Task: estimate the WC result for Sr₂BaS₃ [Immm] (remark: doubtful: it includes the strain energy of another functional's geometry).
Answer: enthalpy of formation -1.99 eV/atom